Calculated properties

[rev-vdW-DF2] Q³ α-cristobalite SiO2(101) surface (4.9 SiOH nm⁻²), band of the Hf-O stretch of O bonded to Hf and La (mixed with the Si-O stretch of OH bonded to Hf and Si; one mode per cell) at the reacting site after the step La-O-H* + HfCl4 → La-O-HfCl3* + HCl (earlier: LaCp3 binds at O-H and loses Cp as CpH, then H2O replaces the grafted group's Cp with OH, releasing CpH (twice)), cell area 1.6 nm² (remark: such values missed their lab check in r2SCAN+rVV10; the product may have lower forms): harmonic frequency ω = 780 cm^-1